Relaxed structures from a DFT study of Ca on La's site next to interstitial H in LaAlO3 (R-3c)

They can include metastable forms and reference structures, such as a clean host or a free molecule. Learned potentials proposed many of the starting structures, and made any amorphous part.

A periodic cell (Al32CaHLa31O96, charge -2), relaxed in HSEsol:
161
Lattice="0 0 -12.9794 0 -12.2856 4.3265 -10.6397 6.1428 4.3265" pbc="T T T"
O -1.161 -0.679 -11.623
Al -0.002 -6.126 -10.82
La -2.66 -4.601 -9.734
O -0.186 -4.612 -9.722
O -2.849 -0.026 -9.689
O -1.353 -2.236 -9.619
Al -2.661 1.529 -8.662
Al -5.32 -3.074 -8.649
Al -0.005 -3.076 -8.647
Al -7.991 1.54 -8.645
O -1.338 -8.563 -7.65
O -9.263 5.251 -7.677
O -2.463 -6.151 -7.566
La -0.001 -6.148 -7.572
O -4.016 -3.983 -7.627
La -7.975 -1.53 -7.571
O -5.117 -1.539 -7.562
La -2.655 -1.539 -7.579
O -6.681 0.634 -7.629
O -1.344 0.648 -7.621
O -7.772 3.062 -7.552
O -4.021 -8.314 -7.51
O -6.679 -3.698 -7.505
O -1.331 -3.738 -7.478
O -9.33 0.9 -7.5
O -4.01 0.899 -7.493
Al -0.011 -9.226 -6.497
Al -7.978 -4.609 -6.487
Al -2.663 -4.615 -6.484
Al -5.323 0.002 -6.484
Al -0.001 0.001 -6.471
O -1.311 -10.112 -5.468
O -3.968 -5.509 -5.473
O -6.633 -0.903 -5.481
O -1.322 -0.882 -5.46
O -9.315 3.734 -5.483
O -5.512 -7.683 -5.409
La -2.669 -7.718 -5.434
O -0.213 -7.683 -5.408
O -6.616 -5.251 -5.351
O -8.163 -3.074 -5.397
La -5.325 -3.066 -5.396
O -2.859 -3.067 -5.421
La -0.016 -3.069 -5.396
La -10.638 -3.042 -5.406
La -7.991 1.54 -5.412
O -5.536 1.541 -5.412
O -3.996 -9.866 -5.323
O -1.327 -5.249 -5.323
O -9.286 -0.637 -5.346
O -3.976 -0.629 -5.33
Al -5.315 -6.149 -4.33
Al -0.012 -6.145 -4.326
Al -7.973 -1.53 -4.32
Al -2.669 -1.534 -4.316
O -3.977 2.202 -3.374
O -2.463 -9.213 -3.253
O -3.994 -7.031 -3.325
La -7.98 -4.618 -3.25
O -5.141 -4.615 -3.252
La -2.67 -4.623 -3.255
O -6.671 -2.422 -3.3
O -1.346 -2.45 -3.334
O -7.782 0.008 -3.253
O -9.311 2.19 -3.323
La -5.314 -9.216 -3.248
La 0 -9.219 -3.248
O -6.639 -6.799 -3.166
O -1.353 -6.775 -3.174
O -10.41 -4.605 -3.244
O -9.324 -2.167 -3.169
O -4.027 -2.214 -3.216
La -5.285 0.006 -3.211
O -2.489 -0.007 -3.217
La -0.031 0.007 -3.192
O -6.65 2.428 -3.153
O -10.45 4.602 -3.228
Al -7.977 -7.677 -2.164
Al -2.662 -7.677 -2.171
Al -5.317 -3.07 -2.16
Al -0.008 -3.061 -2.155
Al -7.988 1.533 -2.161
Al -2.662 1.525 -2.16
Ca -2.637 -1.817 -1.277
O -3.99 -8.563 -1.178
O -6.644 -3.95 -1.151
O -1.322 -3.985 -1.166
O -9.329 0.64 -1.17
O -4.154 0.851 -1.21
La -2.661 -10.747 -1.075
O -0.186 -10.743 -1.086
O -2.856 -6.156 -1.07
La -10.638 -6.136 -1.053
O -8.164 -6.135 -1.084
La -5.323 -6.13 -1.078
La -0.016 -6.132 -1.081
La -7.979 -1.528 -1.076
O -5.497 -1.529 -1.074
O -0.222 -1.529 -1.075
O -8.193 3.072 -1.076
La -5.318 3.052 -1.073
O -6.653 -8.323 -0.99
O -1.305 -8.313 -1.036
O -4.004 -3.774 -1.027
O -9.297 -3.709 -1.001
O -6.709 0.864 -0.989
H -2.574 -0.254 -0.185
Al -5.319 -9.212 -0.003
Al -0.004 -9.212 -0.004
Al -7.973 -4.601 0.005
Al -2.669 -4.599 0
Al -5.322 -0.002 0
Al -0.015 -0.011 -0.005
O -6.661 -5.505 1.004
O -1.349 -5.479 1.016
O -9.352 -0.909 1.015
La -2.657 1.382 0.977
O -6.676 3.728 1.016
O -1.374 -9.84 1.093
La -7.973 -7.678 1.091
O -5.117 -7.671 1.076
La -2.656 -7.688 1.084
O -7.782 -3.076 1.092
La -5.286 -3.039 1.076
O -2.489 -3.049 1.067
La -0.031 -3.017 1.072
O -6.727 -0.639 1.126
O -10.432 1.536 1.085
La -7.966 1.535 1.083
O -5.185 1.545 1.091
O -9.312 -5.255 1.166
O -4.003 -5.242 1.167
O -4.162 -0.871 1.208
O -9.333 3.978 1.163
Al -5.322 -6.139 2.165
Al -7.987 -1.536 2.162
Al -2.66 -1.537 2.153
Al -5.321 3.065 2.16
O -1.151 -11.227 3.227
O -2.847 -9.18 3.206
O -6.654 -7.028 3.163
O -1.317 -7.013 3.173
O -3.957 -2.47 3.208
O -9.284 -2.432 3.187
O -8.192 0.005 3.246
La -5.319 0.004 3.231
O -6.651 2.188 3.186
La -7.987 4.607 3.246
O -9.302 -6.786 3.323
O -3.983 -6.779 3.322
La -7.99 -4.611 3.251
O -5.535 -4.611 3.253
O -6.626 -2.163 3.313
O -9.307 2.441 3.329
Al -7.99 -7.672 4.329
Al -2.66 -7.69 4.324
O -7.773 -6.13 5.395
La -5.314 -6.149 5.407
O -9.339 -3.961 5.356
O -10.451 -1.522 5.399
O -9.245 -5.529 7.51

A periodic cell (Al66CaHLa65O198), relaxed in r2SCAN:
331
Lattice="-8.0532 10.8488 -8.7407 -8.0532 -10.8488 8.7407 5.3688 9.299 13.1111" pbc="T T T"
O -6.634 8.389 -5.466
O -9.315 8.662 -5.469
La -8.066 10.848 -5.479
Al -8.056 7.75 -4.374
La -8.054 4.65 -3.277
O -5.21 4.645 -3.273
O -10.583 4.651 -3.279
O -6.795 6.835 -3.278
O -9.481 7.113 -3.283
O -4.113 7.113 -3.285
O -7.899 9.297 -3.278
La -5.375 9.297 -3.284
O -6.795 11.761 -3.287
Al -10.738 6.199 -2.186
Al -5.37 6.199 -2.186
Al -8.053 10.848 -2.189
Al -5.362 15.502 -2.171
O -13.581 3.092 -1.087
La -10.736 3.1 -1.091
O -8.212 3.101 -1.091
La -5.361 3.095 -1.094
O -2.847 3.112 -1.104
O -11.995 5.281 -1.086
O -6.628 5.287 -1.088
O -9.312 5.562 -1.098
O -3.944 5.571 -1.094
La -8.054 7.749 -1.095
La -2.684 7.748 -1.095
O -5.529 7.751 -1.096
O -3.943 9.935 -1.089
O -6.627 10.214 -1.099
La -5.37 12.398 -1.096
Al -10.736 0.003 0.002
Al -5.373 0.006 0.006
Al -2.687 4.65 0
Al -8.053 4.65 -0.001
Al -5.37 9.299 -0.003
O -14.871 -0.96 1.037
O -9.488 -0.912 1.104
O -4.133 -0.911 1.123
O -12.175 -0.637 1.079
O -6.808 -0.631 1.086
O -1.441 -0.628 1.094
La -13.435 1.549 1.089
La -2.689 1.542 1.078
O 0.168 1.534 1.1
O -10.585 1.551 1.092
La -8.054 1.553 1.094
O -5.224 1.553 1.1
O -12.168 3.736 1.101
O -6.799 3.74 1.102
O -1.426 3.731 1.095
O -9.483 4.015 1.088
O -4.113 4.013 1.087
La -10.739 6.199 1.091
O -7.898 6.201 1.091
La -5.37 6.198 1.09
O -2.528 6.196 1.096
O -9.481 8.386 1.1
O -4.113 8.385 1.098
O -6.797 8.666 1.087
La -8.055 10.848 1.091
La -2.684 10.844 1.088
O -5.212 10.851 1.088
O -6.792 13.042 1.099
O -4.112 13.321 1.093
La -5.408 15.47 1.129
Al -13.432 -1.558 2.173
Al -8.055 -1.547 2.186
Al -2.69 -1.548 2.188
Al -10.742 3.099 2.185
Al -5.37 3.1 2.186
Al -0.001 3.096 2.185
Al -8.053 7.748 2.184
Al -2.684 7.747 2.185
Al -5.371 12.392 2.187
O -13.602 0.005 3.249
O -2.987 18.59 3.186
O -9.312 -2.46 3.286
O -3.941 -2.466 3.292
O -12 -2.172 3.28
O -6.627 -2.186 3.271
La -10.74 0 3.276
O -8.211 0.001 3.281
La -5.369 0.001 3.277
O -2.843 -0.001 3.286
O -12 2.184 3.283
O -6.629 2.189 3.287
O -1.258 2.188 3.285
O -9.314 2.463 3.272
O -3.944 2.465 3.275
O -10.895 4.648 3.282
La -8.052 4.647 3.275
La -2.683 4.646 3.277
O -5.524 4.65 3.279
O -0.152 4.65 3.281
O -9.309 6.831 3.284
O -3.94 6.834 3.285
O -6.625 7.113 3.271
O -1.255 7.113 3.27
O -8.211 9.296 3.28
La -5.367 9.297 3.277
O -2.839 9.297 3.278
O -6.627 11.477 3.28
O -1.257 11.485 3.288
O -3.944 11.754 3.271
O -5.535 13.94 3.282
La -2.682 13.914 3.289
O -3.894 16.068 3.269
Al -10.74 -3.099 4.371
Al -5.369 -3.098 4.372
Al -13.429 1.549 4.365
Al -2.685 1.55 4.37
Al -8.055 1.551 4.371
Al -10.738 6.199 4.366
Al -5.368 6.198 4.37
Al 0 6.201 4.374
Al -8.054 10.848 4.368
Al -2.687 10.842 4.374
Al -5.366 15.518 4.357
La -10.74 -6.207 5.469
O -7.897 -6.194 5.461
La -5.369 -6.197 5.464
O -9.483 -4.015 5.468
O -4.115 -4.013 5.475
O -6.798 -3.733 5.456
O -10.579 -1.551 5.467
La -8.055 -1.549 5.463
O -5.216 -1.548 5.465
La -2.686 -1.549 5.462
O -12.17 0.628 5.457
O -6.799 0.638 5.473
O -1.427 0.637 5.469
O -9.484 0.916 5.459
O -4.112 0.915 5.46
O -13.267 3.1 5.468
La -10.741 3.096 5.463
O -7.898 3.102 5.461
La -5.368 3.098 5.461
O -2.528 3.099 5.464
La 0.002 3.1 5.462
O -9.486 5.289 5.479
O -4.113 5.286 5.473
O 1.26 5.297 5.487
O -12.165 5.568 5.46
O -6.799 5.564 5.456
O -1.43 5.561 5.453
O -10.579 7.749 5.462
O -5.214 7.749 5.462
La -2.683 7.745 5.464
La -8.048 7.752 5.459
O 0.151 7.752 5.461
O -6.799 9.936 5.472
O -1.434 9.933 5.473
O -9.483 10.213 5.455
O -4.116 10.213 5.456
O -7.899 12.399 5.461
La -5.37 12.405 5.463
O -2.533 12.399 5.462
La 0 12.397 5.467
O -4.121 14.584 5.476
O -1.432 14.864 5.453
La -2.726 17.047 5.457
Al -8.054 -4.647 6.555
Al -10.74 -0.002 6.554
Al -5.369 0 6.556
Al -8.049 4.646 6.553
Al -2.682 4.648 6.556
Al -5.366 9.299 6.555
Al -0.005 9.303 6.555
Al -2.686 13.951 6.556
O -6.624 -5.284 7.641
O -8.208 -3.097 7.647
La -5.369 -3.099 7.648
O -9.311 -0.633 7.645
O -3.942 -0.637 7.643
O -10.901 1.549 7.647
La -8.052 1.546 7.646
La -2.683 1.548 7.646
O -5.522 1.55 7.648
O -0.151 1.551 7.646
O -11.983 4.015 7.641
O -6.622 4.015 7.642
O -1.253 4.013 7.641
La -10.717 6.198 7.62
La -5.362 6.202 7.647
O -2.833 6.199 7.65
O -9.307 8.664 7.64
O -3.937 8.662 7.639
O 1.43 8.677 7.617
La -8.043 10.854 7.638
O -0.157 10.854 7.643
O -6.626 13.309 7.639
O -1.257 13.316 7.642
La -5.373 15.5 7.644
O -2.845 15.5 7.646
La -0.003 15.501 7.646
La -8.06 -7.742 7.656
O -9.311 -5.556 7.657
O -2.841 -3.101 7.651
O -6.626 -0.912 7.658
O -1.257 -0.912 7.655
O -9.303 3.73 7.653
O -3.937 3.735 7.657
O 1.432 3.74 7.665
O -8.208 6.197 7.651
La -0.001 6.199 7.657
O 2.561 6.199 7.683
O -6.622 8.381 7.655
O -1.251 8.384 7.661
O -5.524 10.847 7.651
La -2.679 10.848 7.653
O -3.94 13.032 7.656
Al -5.37 -6.2 8.742
Al -8.053 -1.55 8.742
Al -2.685 -1.551 8.741
Al -10.737 3.102 8.741
Al -5.361 3.097 8.739
Al -0.004 3.097 8.74
Al -8.056 7.748 8.744
Al -2.68 7.751 8.745
Al 2.63 7.788 8.72
Al -5.367 12.4 8.742
Al 0 12.396 8.743
O -6.798 -6.836 9.828
O -5.214 -4.65 9.835
La -8.055 -4.649 9.835
O -6.798 -2.465 9.842
O -9.482 -2.187 9.825
O -4.113 -2.187 9.827
O -7.899 -0.002 9.836
La -5.369 -0.001 9.834
O -2.53 -0.002 9.835
O -9.482 2.183 9.838
O -4.112 2.184 9.842
O -6.795 2.46 9.822
O -1.428 2.458 9.823
La -8.024 4.636 9.822
O -5.216 4.648 9.832
O 0.148 4.645 9.84
O -10.562 4.664 9.821
La -2.677 4.653 9.838
O -6.802 6.834 9.845
O -9.499 7.117 9.833
O -4.119 7.114 9.82
O 1.223 7.119 9.783
O -7.897 9.305 9.825
La -5.363 9.301 9.829
O -2.531 9.3 9.836
O 2.86 9.296 9.82
O -4.111 11.486 9.841
O 1.26 11.475 9.838
O -6.793 11.765 9.83
O -1.428 11.765 9.828
O -1.439 6.833 9.856
O 3.91 6.853 9.861
La 0.013 9.292 9.863
H 4.035 7.456 10.63
Al -5.369 -3.1 10.926
Al -8.052 1.549 10.926
Al -2.683 1.549 10.925
Al -5.364 6.198 10.926
Al 0.022 6.214 10.934
Al -2.685 10.85 10.927
Al 2.688 10.816 10.936
Al -8.048 10.852 10.925
Al -10.649 6.122 10.973
O -6.627 -8.377 12.017
La -5.37 -6.2 12.021
O -6.623 -4.014 12.029
O -3.94 -3.735 12.012
La -8.053 -1.551 12.019
O -5.523 -1.55 12.019
La -2.684 -1.549 12.017
O -3.939 0.637 12.029
O -6.623 0.918 12.01
O -1.257 0.912 12.011
O -8.209 3.106 12.011
La -5.363 3.098 12.021
O -2.833 3.101 12.017
La -0.005 3.104 12.027
O -6.611 5.28 12.031
O -1.246 5.288 12.036
O -9.274 5.588 12.036
O -3.931 5.566 12.005
O 1.447 5.571 11.998
La -8.026 7.766 12.02
O -5.521 7.75 12.018
La -2.679 7.75 12.019
O -0.155 7.753 12.029
O -9.326 9.913 12
O -3.945 9.938 12.026
O 1.424 9.942 12.042
O -6.632 10.206 12.011
O -1.262 10.214 12.014
O 4.123 10.271 12.023
Ca 2.489 7.785 12.253
Al -5.37 0 13.113
Al -8.043 4.648 13.121
Al -2.682 4.652 13.112
Al 5.318 9.279 13.077
La -5.37 -3.099 14.199
O -4.115 -0.918 14.214
O -6.804 -0.632 14.188
O -5.211 1.548 14.207
La -2.685 1.551 14.202
O -6.798 3.722 14.209
O -1.432 3.736 14.214
O -4.115 4.013 14.191
O 1.251 4.017 14.193
O -7.872 6.187 14.219
La -5.365 6.2 14.207
O -2.534 6.2 14.207
La -0.002 6.196 14.203
O 2.833 6.199 14.206
Al -2.686 -1.552 15.296
Al -5.369 3.102 15.296
Al -0.001 3.103 15.296
O -3.934 -2.476 16.403
La -5.368 0.011 16.395
O -2.834 0.004 16.387
O -6.623 2.188 16.4
O -1.256 2.189 16.393
O -3.94 2.47 16.38
O -0.155 4.649 16.392
O -5.528 4.657 16.381
La -2.685 4.656 16.39
Al -2.684 1.566 17.476
La -2.653 -1.475 18.556
O -1.416 0.652 18.574
O -4.105 0.912 18.56

A periodic cell (Al66CaHLa65O198, charge -2), relaxed in r2SCAN:
331
Lattice="-8.0532 10.8488 -8.7407 -8.0532 -10.8488 8.7407 5.3688 9.299 13.1111" pbc="T T T"
O -6.701 8.409 -5.53
O -9.408 8.581 -5.358
La -8.057 10.85 -5.443
Al -8.057 7.741 -4.364
O -10.546 4.647 -3.273
La -8.045 4.648 -3.273
O -5.187 4.655 -3.281
O -6.725 6.861 -3.34
O -7.867 9.299 -3.269
La -5.365 9.296 -3.276
O -9.405 7.082 -3.185
O -4.049 7.103 -3.218
O -6.73 11.758 -3.202
Al -10.737 6.193 -2.173
Al -5.369 6.199 -2.185
Al -8.052 10.848 -2.174
O -6.703 5.322 -1.152
O -13.602 3.105 -1.095
La -10.743 3.094 -1.085
O -8.244 3.103 -1.093
La -5.364 3.075 -1.088
O -2.856 3.137 -1.137
O -12.049 5.294 -1.138
La -8.058 7.742 -1.088
La -2.688 7.738 -1.093
O -5.557 7.755 -1.093
O -3.992 9.945 -1.14
La -5.375 12.398 -1.091
O -9.38 5.544 -1.017
O -4.006 5.56 -1.033
O -6.678 10.203 -1.033
Al -10.738 0.001 0.001
Al -2.684 4.636 -0.002
Al -8.056 4.65 0.003
Al -5.369 9.298 0.002
O -14.725 -0.899 0.997
O -9.431 -0.905 1.034
La -2.682 1.392 0.985
O -12.107 3.745 1.042
O -6.747 3.767 1.045
O -1.361 3.761 1.03
O -4.063 8.393 1.045
O -4.054 17.675 1.014
O -6.787 -0.656 1.122
La -13.432 1.534 1.086
La -8.034 1.544 1.09
O 0.213 1.55 1.093
O -10.544 1.55 1.098
O -5.248 1.558 1.101
O -4.068 4.007 1.139
La -10.732 6.195 1.099
O -7.871 6.205 1.098
La -5.364 6.187 1.09
O -2.5 6.198 1.094
O -9.432 8.394 1.05
O -6.746 8.658 1.149
La -2.681 10.848 1.095
La -8.052 10.85 1.098
O -5.179 10.851 1.092
O -6.745 13.05 1.053
O -4.063 13.308 1.147
La -5.378 15.494 1.089
O -4.196 -0.877 1.223
O -12.085 -0.652 1.161
O -9.424 4.003 1.157
O -1.176 -0.695 1.359
Al -8.055 -1.55 2.181
Al -2.682 -1.555 2.177
Al -13.419 -1.549 2.182
Al -10.738 3.097 2.188
Al -5.366 3.091 2.181
Al -0.013 3.086 2.177
Al -8.053 7.749 2.19
Al -2.686 7.742 2.187
Al -5.368 12.397 2.191
O -9.371 -2.442 3.223
O -12.048 2.2 3.232
O -6.696 2.215 3.239
O -1.305 2.201 3.243
O -9.361 6.847 3.236
O -3.99 6.837 3.228
O -6.675 11.485 3.227
O -1.305 11.487 3.229
O -4.004 16.129 3.212
O -3.986 -2.486 3.256
O -12.061 -2.195 3.347
O -6.681 -2.194 3.332
O -13.601 0.002 3.282
La -10.744 0.001 3.275
O -8.244 0.004 3.28
La -5.363 0.001 3.262
O -2.856 -0.026 3.326
O -4.018 2.441 3.347
O -9.374 2.459 3.346
La -8.053 4.642 3.278
O -5.553 4.649 3.279
La -2.69 4.607 3.251
O -0.19 4.65 3.273
O -10.93 4.655 3.277
O -6.676 7.105 3.33
O -1.303 7.109 3.325
O -8.242 9.299 3.28
La -5.372 9.296 3.28
O -2.875 9.295 3.279
O -3.988 11.747 3.324
O -5.548 13.929 3.297
La -2.696 13.962 3.284
Al -10.738 -3.1 4.37
Al -5.368 -3.102 4.373
Al -13.42 1.55 4.374
Al -2.685 1.543 4.361
Al -8.056 1.552 4.375
Al -10.74 6.199 4.374
Al -5.365 6.196 4.37
Al -0.003 6.195 4.369
Al -2.685 10.849 4.371
Al -8.052 10.851 4.372
Al -5.376 15.509 4.37
O -9.42 -3.999 5.396
O -4.059 -4.01 5.428
O -12.109 0.644 5.415
O -6.755 0.65 5.43
O -1.373 0.659 5.439
O -9.432 5.29 5.413
O -4.065 5.294 5.418
O 1.303 5.284 5.41
O -6.745 9.942 5.412
O -1.381 9.939 5.41
O -4.056 14.614 5.418
La -10.737 -6.214 5.462
O -7.864 -6.196 5.463
La -5.363 -6.201 5.464
O -6.742 -3.742 5.516
O -5.184 -1.552 5.473
La -2.68 -1.555 5.451
O -10.545 -1.55 5.469
La -8.046 -1.546 5.46
O -9.43 0.907 5.52
O -4.059 0.906 5.529
O -13.228 3.098 5.471
La -10.734 3.101 5.465
O -7.869 3.101 5.474
La -5.363 3.093 5.458
O -2.505 3.101 5.459
La -0.005 3.095 5.457
O -12.115 5.552 5.51
O -6.748 5.558 5.514
O -1.381 5.555 5.509
O -10.553 7.745 5.474
La -8.052 7.749 5.467
La -2.678 7.74 5.461
O 0.19 7.746 5.463
O -5.178 7.751 5.457
O -9.429 10.2 5.508
O -4.063 10.209 5.515
O -7.861 12.398 5.464
La -5.365 12.407 5.468
O -2.499 12.404 5.458
O -1.366 14.848 5.525
La -2.718 17.102 5.451
Al -8.054 -4.641 6.551
Al -10.737 0 6.558
Al -5.369 0 6.558
Al -2.686 4.647 6.551
Al -8.056 4.651 6.559
Al 2.683 4.651 6.554
Al -5.37 9.299 6.555
Al -0.002 9.3 6.559
Al -2.685 13.956 6.558
La -8.056 -7.729 7.649
O -9.37 -5.518 7.594
O -8.242 -3.086 7.639
La -5.371 -3.099 7.649
O -6.675 -0.902 7.607
O -1.307 -0.906 7.609
La -2.688 1.548 7.643
La -8.056 1.552 7.648
O -9.362 3.743 7.603
O -3.992 3.741 7.6
O 1.38 3.746 7.605
O -8.25 6.201 7.649
La -5.37 6.201 7.649
O 2.499 6.208 7.626
O -6.679 8.386 7.588
O -1.313 8.388 7.587
O -0.196 10.854 7.634
O -4.002 13.039 7.586
La -0.012 15.503 7.641
O -6.675 -5.279 7.705
O -2.875 -3.101 7.66
O -9.361 -0.635 7.705
O -3.995 -0.642 7.709
O -0.181 1.546 7.663
O -10.932 1.553 7.65
O -5.56 1.552 7.654
O -12.046 4.012 7.705
O -6.677 4.012 7.703
O -1.309 3.996 7.687
La -10.749 6.209 7.659
O -2.869 6.195 7.652
La -0.002 6.204 7.658
O -3.995 8.649 7.693
O -9.361 8.657 7.698
O 1.375 8.661 7.697
La -8.066 10.847 7.656
O -5.562 10.843 7.654
La -2.683 10.847 7.652
O -6.684 13.297 7.707
O -1.322 13.291 7.707
La -5.367 15.512 7.651
O -2.864 15.481 7.669
Al -5.365 -6.2 8.744
Al -2.685 -1.551 8.744
Al -8.054 -1.55 8.742
Al -10.738 3.102 8.745
Al -5.369 3.102 8.742
Al -0.006 3.098 8.741
Al -8.058 7.754 8.742
Al -2.681 7.754 8.742
Al 2.677 7.752 8.75
Al -5.369 12.399 8.741
Al 0.003 12.401 8.734
O 1.344 11.525 9.713
La -8.056 -4.661 9.833
O -5.174 -4.65 9.84
O -6.749 -2.462 9.784
O -7.862 -0.003 9.84
La -5.365 0.001 9.835
O -2.497 -0.002 9.84
O -9.434 2.185 9.783
O -4.065 2.19 9.785
O -10.539 4.647 9.841
O -5.176 4.648 9.835
O 0.159 4.642 9.824
La -8.053 4.657 9.837
La -2.675 4.656 9.835
O -6.741 6.841 9.77
O -1.38 6.853 9.791
O 1.294 7.062 9.843
O -7.848 9.302 9.824
La -5.363 9.299 9.835
O -2.503 9.302 9.822
O -4.049 11.503 9.773
O -6.733 -6.842 9.893
O -9.433 -2.194 9.881
O -4.064 -2.192 9.888
O -6.75 2.459 9.883
O -1.382 2.451 9.881
O -9.428 7.107 9.891
O -4.063 7.104 9.879
La 0.037 9.304 9.868
O 2.842 9.289 9.86
O -1.357 11.74 9.898
O -6.738 11.752 9.891
Al -5.37 -3.101 10.928
Al -8.056 1.552 10.927
Al -2.684 1.552 10.927
Al -10.747 6.211 10.934
Al -5.37 6.203 10.924
Al 0.007 6.202 10.928
Al -8.054 10.845 10.928
Al -2.69 10.844 10.926
Al 2.682 10.838 10.924
Ca 2.701 7.485 11.826
O -4.026 9.951 11.949
O 1.188 10.157 11.895
La -5.378 -6.208 12.016
O -6.674 -4.007 11.972
La -8.058 -1.552 12.021
O -5.563 -1.544 12.012
La -2.689 -1.549 12.023
O -3.991 0.646 11.971
O -8.254 3.104 12.014
La -5.372 3.107 12.018
O -2.871 3.105 12.012
La 0.001 3.119 12.023
O -6.687 5.295 11.957
O -1.322 5.309 11.965
O -5.562 7.748 12.014
O -10.948 7.757 12.023
La -8.064 7.756 12.022
La -2.676 7.764 12.025
O -0.157 7.754 12.023
O -9.327 9.926 11.966
O 4.207 10.355 11.987
O -6.678 -8.391 12.081
O -3.991 -3.734 12.075
O -6.675 0.916 12.07
O -1.306 0.907 12.069
O 1.346 5.487 12.052
O -9.374 5.559 12.083
O -4 5.556 12.07
O -6.679 10.204 12.078
O -1.388 10.165 12.092
H 2.768 9.049 12.934
Al -5.37 0.002 13.112
Al -8.06 4.654 13.114
Al -2.682 4.656 13.111
Al 0.002 9.297 13.108
Al 5.355 9.285 13.104
O -4.061 -0.915 14.144
O -6.736 3.741 14.128
O -1.375 3.737 14.147
La -5.366 -3.098 14.21
O -6.751 -0.646 14.245
O -5.177 1.546 14.205
La -8.051 1.555 14.203
La -2.68 1.553 14.205
O -4.061 4.003 14.243
O -7.846 6.189 14.215
La -5.362 6.205 14.198
O -2.501 6.19 14.212
La 0.037 6.237 14.194
O 2.842 6.22 14.19
O 1.316 4 14.269
Al -2.686 -1.546 15.304
Al -5.37 3.107 15.288
Al 0.001 3.104 15.299
O -4 -2.438 16.348
O -6.695 2.22 16.311
O -1.309 2.197 16.337
La -5.371 0.008 16.398
O -2.866 0.014 16.365
O -3.99 2.475 16.425
O -0.195 4.643 16.398
O -5.564 4.662 16.373
La -2.685 4.656 16.382
Al -2.687 1.552 17.474
O -1.375 0.643 18.519
La -2.719 -1.543 18.624
O -4.077 0.909 18.564
